Calculated properties

non-spin-polarized r2SCAN+rVV10//rev-vdW-DF2 in VASP predicts that CH₂C(C)C(a) → CH₂CC(a) + C(a) on the ruthenium (0001) surface (remark: the same calculation in rev-vdW-DF2 missed its lab check; these minima needn't be the lowest) has an Ea,fwd (from the adjacent pre-TS minimum) of 0.558 eV and an intrinsic reverse barrier from the local minimum adjoining the transition state on the product side of 0.476 eV. LAK ΔSCF on r2SCAN geometries predicts that a Ga atom (neighbours O at 1.79, 1.83 and 1.89 Å; H at 1.58 Å; nearest metal Zn at 2.90 Å; 1.58 Å from the defect) at interstitial H (charge -1; as H on metal; nearest metals Ga at 1.6 Å, Zn at 2.0 Å, Ga at 2.7 Å, Ga at 2.8 Å and Zn at 3.0 Å) in amorphous InGaZnO4 (cooled at 3 K/ps) (remark: not checked against measurements; a learned potential made the glass; usually not the lowest form at this charge; without the cell's charged background, about 0.2 eV higher per unit of positive charge) has a Ga 2p XPS binding energy shift vs. the mean over Ga atoms in the defect-free film of -0.22 eV.